Simulation summary

1. initially bare wurtzite ZnO(10-10), then modified (O replaced by 2 F: 0.7 per nm²), recoil ejection of ZnF from the surface, kick along the outward normal to the group ZnF as a whole with ligands that it shared with its neighbours, which has 2 Zn-O, 1 Zn-F and 1 F-Zn bonds to the surface and whose Zn lies 1.36 Å below the highest atom, 1.34 nm² cell at 0 K, one trajectory after a recoil of 8.314 eV: r2SCAN molecular dynamics force pulling the ZnF fragment back toward the surface at 13.54 fs 3.33 eV/Å, force pulling the ZnF fragment back toward the surface at 24.92 fs 3.72 eV/Å, force pulling the ZnF fragment back toward the surface at 40.88 fs 3.40 eV/Å, force pulling the ZnF fragment back toward the surface at 62.09 fs 2.91 eV/Å, force pulling the ZnF fragment back toward the surface at 88.87 fs 1.37 eV/Å, force pulling the ZnF fragment back toward the surface at 124.86 fs 0.19 eV/Å